First-principles data

formula & system & functional & remark & transition-state level on the energy profile, with the gas-phase reactant as zero [eV] \\
\hline
elementary step CH$_3$CH$_2$OH* → CH$_2$CH$_2$OH* + H* over Mo(110) in the presence of 1.7 adsorbed PhEt molecules per nm² & 1.75 nm² cell, PhEt: ethylbenzene & rev-vdW-DF2 & this method missed its lab check on clean surfaces' barriers; the search may have missed a lower arrangement of the layer; any barrier to entering the layer is left out & -0.03 \\
elementary step CH$_3$CH$_2$OH* → CH$_3$CHOH* + H* on the Ru(0001) surface precovered by 1.9 chd nm⁻² & 1.59 nm² cell, chd: 1,3-cyclohexadiene & optB88-vdW//rev-vdW-DF2 & the same calculation in rev-vdW-DF2 missed its lab check on clean surfaces' barriers; any barrier to entering the layer is left out & 0.02 \\